Computed values

formula; space group; system; functional; average nearest-neighbour interatomic distance [angstrom]; geometric slab thickness excluding atomic radii [angstrom]; smallest interatomic separation [angstrom]
LaCu₂(112̄0); P6/mmm, no. 191; 10.7 Å film; PBEsol; 2.634; 8.437; 2.421